Calculated properties

When V5W4Ru [P4/mmm] is calculated with r2SCAN+D3(BJ)-ATM, the ΔHf is -0.16 eV/atom. We ran GGA-PBEsol on Pt_{Au} (site 3 of 3) in Pd2Au5Zn intermetallic [Pbam, #55] (1 in 20) and found that its electronic DOS in a window of about ±0.4 eV centered on the Fermi energy is 0.321 states/eV per atom. When the (110) surface of Sc4PdAg3 intermetallic [P4/mmm, #123] (9.4 Å film) is calculated with GGA-PBEsol, the computed Eg is 0.00 eV. When Ni2AuSn4 [R-3m] is calculated with GGA-PBEsol, the ΔHf is -0.27 eV/atom. We ran LDA on P_{Te} (site 1 of 2) in W3Se2Te4 [P-6m2, #187] (1 in 16) (remark: doubtful) and found that its net spin magnetic moment per cell is 0.000 μ_B and its maximum local spin moment is 0.000 μ_B. We ran GGA-PBEsol on neutral Cr_{Li} (site 2 of 2) in lithium chromium chloride Li5CrCl8 [Cmmm, #65] (28-atom cell) and found that its net spin magnetic moment per cell is 11 μ_B and its maximum local spin moment is 3.439 μ_B. When Cu5CoPt2Ni6 intermetallic [Cm, #8] is calculated with r²SCAN (remark: doubtful), the average volume per atom is 11.7 A^3/atom. We ran r²SCAN on K_{Cs} in cesium lithium cadmium telluride CsLiCdTe2 [I-4m2, #119] (1 in 9) and found that its ΔE_sub is 0.38 eV. We ran OFR2 on the nickel aluminum germanide Ni4AlGe [Pmc2_1, #26] and found that its electronic DOS in a window of about ±0.4 eV centered on the Fermi energy is 0.536 states/eV per atom. We ran r2SCAN+D3(BJ) on a sheet of WMo2Se4Te2 [Cm] (1 layer) and found that its computed Eg is 1.45 eV. We ran LDA on Cu substituting for Co in UCo2Ge2 [I4/mmm] (1 in 10) (remark: doubtful: it includes the strain energy of another functional's geometry) and found that its ΔE_sub is 0.64 eV. We ran r2SCAN+rVV10 on the (110) surface of V2Mn3Al intermetallic [P4/mmm, #123] (8.1 Å film) (remark: doubtful) and found that its work function Φ is 4.66 eV.